Calculated properties

the reaction Al(CH3)2* → Al(CH3)* + CH3* on Al/Ir-terminated IrAl(110) was studied in optB88-vdW//rev-vdW-DF2 (remark: this method puts whole depositions too far uphill), where its reaction energy E_rxn, non-interacting separate adsorbates equals -0.41 eV.
the gas-phase DEA channel SnF4(NH3) + e⁻ → SnF3(NH3)⁻ (as loosely bound fragments) + F was studied in r²SCAN-D4//ωB97X-D3(BJ) (remark: not checked against measurements), where its thermochemical reaction threshold ΔE(0 K) equals 1.35 eV.
Within PBEsol, Pca2₁ Hf0.5Zr0.5O2 with 6.25% Ga on cation sites, compensated by vacancies on 1.56% of O sites ((001)-oriented film at 0% biaxial strain, single Hf15Zr15Ga2O63 special quasirandom structure, lowest unconstrained polarization-switching path found for 32 formula units) (remark: not checked against measurements) is found to have a ferroelectric switching energy barrier of 27.8 meV per formula unit.
Within r²SCAN+rVV10, a C atom (in C4H4S; bonded to H and 2 C, and to Mo of the surface; C-C 1.43 Å, C-surface Mo 2.59 Å) of reacted thiophene (rearranged) on pristine molybdenum (110) substrate (surface coverage 0.89 nm⁻²) (remark: other products may be lower) is found to have a length of the C–H bond of 1.09 Å and a vertical distance above the highest heavy atom of the adsorbate-free surface of 2.4 Å.
Within RPBE on rescaled rev-vdW-DF2 geometries, Mg substituting for one Cu atom at a depth of 2.1 Å in Cu(111) (remark: the same calculation in rev-vdW-DF2 missed its lab check on pure metals) is found to have a ΔE_sub (Mg from Mg(s), Cu to Cu(s)) of -0.13 eV and a ΔE_seg (this site minus the equivalent site at 4.1 Å depth) of -0.03 eV.
[Ru(C3H4N2)(H2O)5]³⁺(aq) (octahedral, doublet, ligand bound by 1 ring N, protonated at ring N; ligand, in any protonation state: imidazole) was studied in B3LYP-D4/C-PCM with no outer waters, where its d(O–H) of the most positively charged hydrogen equals 0.975 Å, its zero point energy EZP equals 534.5 kJ mol⁻¹ and its number of atoms directly bonded to the ruthenium atom equals 6.
O-vacancy defect near the interface of an amorphous Al2O3 film on amorphous InGaZnO4 (with the Fermi level at the a-InGaZnO4 VBM and O2 molecules as reference state, 0.2 Å into a-InGaZnO4 from interface 1, bonds to 1 aluminum, 1 gallium and 1 zinc) was studied in HSE06 (remark: one site in one model; not checked against measurements), where its E_form(q = +1) equals 1.46 eV and its E_form(q = 0) equals 3.58 eV.
Within DLPNO-CCSD(T)/CBS//B3LYP-D4 plus ωB97M-V/SMD solvation, neutral Si–N bond hydrolysis in Si(CH3)(OH)2–NHSiH3 (SiCN cluster model) in water (3 additional explicit water molecules, pure water, associative mechanism) (remark: this method missed its lab check; ωB97M-V's Si-N barriers are far below those from measured etch rates) is found to have a Gibbs free energy of activation ΔG‡ at 25 °C for the greatest climb from the reactants or any previously reached minimum of 109.1 kJ mol⁻¹ and a log10 of the reaction rate per bond in 1/s from the Eyring equation for pure water at 25 °C of -6.3.
Within RPBE ΔSCF on r²SCAN+rVV10 geometries, an O atom (bonded to C, and to Ir of the surface; accepting an H bond from O) of intact adsorbed hexafluoroacetylacetone (enol) on bare Ir(111) (coverage 0.98 per nm²) (remark: its lab check passed, but had no case like this) is found to have an O 1s BE (vs. EF, one-point calibration to experiment) of 530.45 eV.
Within HSE06 on r²SCAN geometries, zinc-doped GaAs (F-43m) with a dopant concentration of 6.9×10²⁰ atoms/cm³ (3.12% of the gallium replaced) (regularly spaced neutral dopants, constrained to the pristine r2SCAN cell, no SO coupling) (remark: this method missed its lab check) is found to have a calculated bandgap shift of the undoped host with the same number of holes and a uniform compensating background of -0.017 eV, an optical bandgap increase of the undoped host with as many holes in a homogeneous neutralizing background of 0.424 eV, an optical effective mass of the undoped host with the same number of holes in a jellium background of 0.401 mₑ and an unscreened plasma energy Ep of the host crystal with the same hole density compensated by jellium instead of dopant ions of 1.54 eV.
Within HSE06+D3(BJ)//r²SCAN+rVV10, Al_2/m-HfO2(-111) (clean surface) (unreacted adsorbed state) (remark: the same calculation in r2SCAN+rVV10 missed its lab check; the heaped form may be barely stable, or a saddle) is found to have an energy of the heaped or upright form less the flat-lying form of 0.82 eV.
Within PBEsol (partly with r²SCAN force constants) + T-matrix and Boltzmann transport, fluorine on the oxygen site (F_O) in α-gallium oxide (charge state +1, free-carrier scattering neglected, defect concentration 1 × 10²⁰ cm⁻³, directionally averaged) (remark: the same calculation in r2SCAN missed its lab check on dopants that give free carriers; the defect's scattering is probably a little low) is found to have a phonon thermal conductivity kph at 300 K for a Casimir length of 20 nm of 5.56 W/(m K), a phonon thermal conductivity kph at 300 K for a Casimir length of 100 nm of 8.55 W/(m K) and a phonon thermal conductivity kph at 300 K for a Casimir length of 1000 nm of 12.5 W/(m K).